Simulation summary

Within PBEsol, Li2CaMgBr4Cl2 (space group P1) (-1% uniaxial strain along [010]) is found to have a lowest q = 0 optical phonon frequency ν_opt (minus sign if imaginary) of 53.79 1/cm, a one-third of the trace of the high-frequency dielectric tensor of 3.345 and an isotropically averaged refractive index n(λ → ∞) of 1.829.

β-TaNO (space group P21/c) was studied in r2SCAN, where its lowest q = 0 optical phonon frequency ν_opt (minus sign if imaginary) equals 129.7 1/cm, its one-third of the trace of the high-frequency dielectric tensor equals 7.896 and its isotropically averaged refractive index n(λ → ∞) equals 2.810.

SrTaN2 (space group R-3m) was studied in PET-OMat-S (machine-learned potential), where its lowest q = 0 optical phonon frequency ν_opt (minus sign if imaginary) equals 98.94 1/cm.

GaCl2I (space group C2/m) (at 1.5 GPa) was studied in optPBE-vdW, where its lowest q = 0 optical phonon frequency ν_opt (minus sign if imaginary) equals 30.46 1/cm.

ZnPd3Mg2 (space group P4/mmm) was studied in PBEsol, where its lowest q = 0 optical phonon frequency ν_opt (minus sign if imaginary) equals 84.06 1/cm, its phonon-limited basal-plane resistivity at 300 K equals 4.317 micro-ohm cm, its phonon-limited electrical resistivity ρ_c at 300 K equals 2.861 micro-ohm cm, its electron-phonon coupling strength λ equals 0.134 and its electron mean free path (EMFP) at 300 K equals 36.86 nm.

Within r²SCAN+D3(BJ), TiBa2OS3 (space group Immm) (in the Ba2HfOS3 lattice) is found to have a lowest q = 0 optical phonon frequency ν_opt (minus sign if imaginary) of -508.4 1/cm.

HfSe (space group P63/mmc) was studied in PBEsol, where its lowest q = 0 optical phonon frequency ν_opt (minus sign if imaginary) equals 116.4 1/cm.

Within r2SCAN, tetragonal rutile vanadium dioxide (remark: doubtful) is found to have a lowest q = 0 optical phonon frequency ν_opt (minus sign if imaginary) of -292.5 1/cm.

Within PBEsol, GeSi5C2 (space group Pmm2) (+3.6% uniaxial strain along [100], other dimensions held) is found to have a lowest q = 0 optical phonon frequency ν_opt (minus sign if imaginary) of 97.23 1/cm.

Within HSE03, AlCa3O (space group Pm-3m) (+1% axial strain along [110] at fixed cross-section) is found to have a lowest q = 0 optical phonon frequency ν_opt (minus sign if imaginary) of 150.2 1/cm.

ZrVI6 (space group P-31m) was studied in r²SCAN+D3(BJ) (remark: not the ground state), where its lowest q = 0 optical phonon frequency ν_opt (minus sign if imaginary) equals 37.91 1/cm.

Within PET-OMAD-S (machine-learned potential), Cs2GeCl5I (space group I4mm) is found to have a lowest q = 0 optical phonon frequency ν_opt (minus sign if imaginary) of 35.98 1/cm.

solid hydrogen peroxide (HO) (ε_biax = +2.4% in the (110) plane, all other strains zero) was studied in r²SCAN+D3(BJ), where its lowest q = 0 optical phonon frequency ν_opt (minus sign if imaginary) equals 88.34 1/cm.

Within r2SCAN, MgHgZnSe3 (space group Cm) is found to have a lowest q = 0 optical phonon frequency ν_opt (minus sign if imaginary) of 33.25 1/cm.

Within MACE-MPA-0 (machine-learned potential), BiAlHg2O6 (space group R3) is found to have a lowest q = 0 optical phonon frequency ν_opt (minus sign if imaginary) of 60.04 1/cm.

ZnCd4STe4 (space group R3m) (-0.5% equibiaxial strain in (11-20)) was studied in PET-MAD-S 1.6 (machine-learned potential), where its lowest q = 0 optical phonon frequency ν_opt (minus sign if imaginary) equals 19.04 1/cm.

AuPtRhLu (space group Pmmm) was studied in r2SCAN, where its lowest q = 0 optical phonon frequency ν_opt (minus sign if imaginary) equals 94.64 1/cm.

Within PBEsol, Li2TeS3 (space group Cc) is found to have a lowest q = 0 optical phonon frequency ν_opt (minus sign if imaginary) of 77.25 1/cm, a one-third of the trace of the high-frequency dielectric tensor of 10.30 and an isotropically averaged refractive index n(λ → ∞) of 3.209.

Li3Ti3Ir3SnSi2 (space group Imm2) (+1.5% biaxial strain in the (100) plane) was studied in HSE06, where its lowest q = 0 optical phonon frequency ν_opt (minus sign if imaginary) equals 103.0 1/cm.

Within optB88-vdW, BiSbTe3 (space group P2/m) (at 0.5 GPa) is found to have a lowest q = 0 optical phonon frequency ν_opt (minus sign if imaginary) of 31.14 1/cm.

AgBaP (space group I4_1md) was studied in r2SCAN, where its lowest q = 0 optical phonon frequency ν_opt (minus sign if imaginary) equals 62.72 1/cm, its average lattice thermal conductivity at 300 K equals 2.803 W m⁻¹ K⁻¹, its lattice contribution to the thermal conductivity normal to the c axis at 300 K equals 2.956 W m⁻¹ K⁻¹, its κ_L along the c axis at 300 K equals 2.496 W m⁻¹ K⁻¹ and its average κ_L at 300 K (isotopically pure) equals 2.817 W m⁻¹ K⁻¹.

Cd2MgS2Te (space group P3m1) was studied in PBEsol, where its lowest q = 0 optical phonon frequency ν_opt (minus sign if imaginary) equals 30.64 1/cm.

Hf2VW (space group Fm-3m) was studied in PBEsol, where its lowest q = 0 optical phonon frequency ν_opt (minus sign if imaginary) equals 100.9 1/cm.

ZnPtHfMg (space group F-43m) was studied in HSE12s, where its lowest q = 0 optical phonon frequency ν_opt (minus sign if imaginary) equals 91.57 1/cm.

CaScTaPt2 (space group I-4m2) was studied in PET-MAD-S 1.6 (machine-learned potential), where its lowest q = 0 optical phonon frequency ν_opt (minus sign if imaginary) equals 108.0 1/cm.

HgCuAgGeTe4 (space group I-4) was studied in LDA, where its lowest q = 0 optical phonon frequency ν_opt (minus sign if imaginary) equals 30.58 1/cm.

RuTi3 (space group Cmcm) was studied in HSE06, where its lowest q = 0 optical phonon frequency ν_opt (minus sign if imaginary) equals 139.3 1/cm.

Ga2In5P7 (space group I-4m2) was studied in r2SCAN, where its lowest q = 0 optical phonon frequency ν_opt (minus sign if imaginary) equals 46.14 1/cm.

MgK2H3F (space group Immm) (ε_biax = +2% in the (001) plane, all other strains zero) was studied in PBEsol, where its lowest q = 0 optical phonon frequency ν_opt (minus sign if imaginary) equals 102.5 1/cm, its one-third of the trace of the high-frequency dielectric tensor equals 2.838 and its isotropically averaged refractive index n(λ → ∞) equals 1.685.

Within MACE-MPA-0 (machine-learned potential), SnTl2ZnP4 (space group I-42m) is found to have a lowest q = 0 optical phonon frequency ν_opt (minus sign if imaginary) of 50.36 1/cm.

Within PBEsol, Rb3LaCl6 (space group C2/m) is found to have a lowest q = 0 optical phonon frequency ν_opt (minus sign if imaginary) of -25.38 1/cm, a one-third of the trace of the high-frequency dielectric tensor of 2.505 and an isotropically averaged refractive index n(λ → ∞) of 1.583.

Within EAM (force field), AlCo3W2 (space group Cmmm) is found to have a lowest q = 0 optical phonon frequency ν_opt (minus sign if imaginary) of 39.06 1/cm.